Simulation summary

Compound; Symmetry; System; Functional; Remark; Result
cubic palladium diantimonide; Pa-3; (001) facet, film 6.5 angstroms in thickness; vdW-DF-C09; doubtful; DOS within ~0.2 eV of EF 0.281 states/eV per atom
VW2; Fmmm; -; PET-OMAD-S (machine-learned potential); -; volume 14.9 Å³ per atom